* CrFeTe2 (010) surface in #44, 11.4 Å thick layer: AM05 work function 4.35 eV
* FeCo4 in #139: GGA-PBEsol elastic stiffness constant C13 183.0 GPa, elastic stiffness constant C33 318.5 GPa, elastic stiffness constant C44 135.8 GPa, largest atomic spin magnetic moment 2.431 μ_B, Hill-averaged Poisson ratio 0.305, polycrystalline longitudinal sound velocity 6.239 km/s
* SnSi7 in #215, neutral Sn on the Si site (next to 4 Si), 32-atom host supercell, Sn-rich regime: MACE-MPA-0 (machine-learned potential) defect formation energy 0.42 eV
* ScSbSe2Te in #160: r²SCAN calculated VBM–CBM gap 0.47 eV
* hexagonal pentatantalum trisilicide, Nb at the Ta position (8-fold site), site fraction 1/20: PET-OMat-S (machine-learned potential) energy of substitution -0.07 eV
* sapphire (alumina), neutral O vacancy, 40-atom host supercell, O-rich regime: r²SCAN (remark: doubtful: it includes the strain energy of another functional's geometry) defect formation energy 7.62 eV
* TaB (tantalum monoboride) in #225, (001)-oriented surface, 13.8 Å thick layer: GGA-PBEsol density of electronic states g(E) within roughly 0.2 eV on either side of the Fermi level 0.175 states/eV per atom
* Ca3NAs in Pnma, (001) surface, 6.6 Å film: SevenNet-0 (machine-learned potential) surface energy γ 0.58 J/m2
* AlN (aluminum nitride), (001) slab, thickness: approx. 10 Å: DFT-LDA EA 1.59 eV
* CsRbI2 (11-20) surface in #166, 5.4 Å thick layer: HSE06@PBE calculated VBM–CBM gap 4.60 eV
* AgCuSn (001) surface in #139, 19.2 Å thick layer: GGA-PBE surface energy γ 0.43 J/m2
* In2PSb in #115: GGA-PBEsol a 4.372 Å, lattice parameter c 6.227 Å
* Ni in Fm-3m, (110) surface, 6.2 Å film: GGA-PBE density of electronic states g(E) within roughly 0.2 eV on either side of the Fermi level 1.803 states/eV per atom, spin polarisation of the electronic states near the Fermi level -80.20 %, largest atomic spin magnetic moment 0.769 μ_B
* monoclinic copper(II) fluoride (010) surface, 7.0 Å thick layer: GGA-PBE (remark: doubtful) surface energy γ 0.56 J/m2
* Y3AlO6 in R3: GGA-PBEsol a 5.520 Å, lattice parameter c 14.17 Å
* Ti2IrCo2Al in #38: PET-OMat-S (machine-learned potential) E_f -0.51 eV per atom
* RuZnB4 in #25: GGA-PBEsol density of electronic states g(E) within roughly 0.2 eV on either side of the Fermi level 0.378 states/eV per atom
* Li2NbBiO6 in #146, Mo at the Nb position, site fraction 1/4: DFT-LDA (remark: doubtful: it includes the strain energy of another functional's geometry) energy of substitution 2.06 eV
* Mg3CdHg5Zn3S12 in #157, neutral Hg vacancy (site 2 of 3), periodic cell with 24 atoms: GGA-PBEsol average nearest-neighbor outward relaxation at the defect site -0.178 Å, maximum change in position of a host atom 0.256 Å
* WMoO6 in #6, 2D sheet, 1 layer thick: HSE06@PBE calculated VBM–CBM gap 2.75 eV
* TiSi2C3 in #186: GGA-PBE compression modulus 189 GPa
* Al3P2As in P3m1: GGA-PBEsol a 3.917 Å, lattice parameter c 9.595 Å, ρ 2.836 g/cm^3, mean nearest-neighbour distance 2.382 Å, minimum distance between any two atoms 2.369 Å
* TaRu2Al in #123: MACE-MPA-0 (machine-learned potential) volume 14.8 Å³/atom
* HfPtSe4 in #164, La at the Pt position, site fraction 1/4: r2SCAN+rVV10 (remark: doubtful) density of electronic states g(E) within roughly 0.4 eV on either side of the Fermi level 0.190 states/eV per atom